DFT results

| formula | symmetry | system | theory | result |
|---|---|---|---|---|
| tantalum trialuminide (TaAl<sub>3</sub>) | I4/mmm, tetragonal | tI8 D0₂₂, stretched along [101] under uniaxial stress | DFT-r2SCAN | transverse strain along [010] at 1% tensile strain -0.2 %; transverse strain along [010] at 2.5% tensile strain -0.5 %; transverse strain along [010] at 5% tensile strain -1.1 %; transverse strain along [010] at 7.5% tensile strain -1.7 %; transverse strain along [010] at 10% tensile strain -2.4 %; transverse strain along [010] at 12.5% tensile strain -3.3 % |
| molybdenum (Mo) | Im-3m, cubic | ordered alloy with hafnium at a site fraction x = 1/16 on the molybdenum sublattice, neutral Mo<sub>15</sub>Hf supercell, space group Pm-3m, uniaxial tension along [100], transverse stresses relaxed | DFT-r2SCAN | ε<sub>trans</sub> (⊥ load, ⊥ [010]) at ε<sub>axial</sub> = +1% -0.3 %; ε<sub>trans</sub> (⊥ load, ⊥ [010]) at ε<sub>axial</sub> = +2.5% -0.6 %; ε<sub>trans</sub> (⊥ load, ⊥ [010]) at ε<sub>axial</sub> = +5% -1.3 %; ε<sub>trans</sub> (⊥ load, ⊥ [010]) at ε<sub>axial</sub> = +7.5% -1.8 %; ε<sub>trans</sub> (⊥ load, ⊥ [010]) at ε<sub>axial</sub> = +10% -2.5 %; ε<sub>trans</sub> (⊥ load, ⊥ [010]) at ε<sub>axial</sub> = +12.5% -3.2 % |